Calculated properties

CaLaPt5Ge2 (space group P4/mmm) by r2SCAN => perceptual lightness L* 83, colour parameter a* 0.00, b* coordinate in CIELAB colour space 6, colour coordinate C* (CIELAB) 6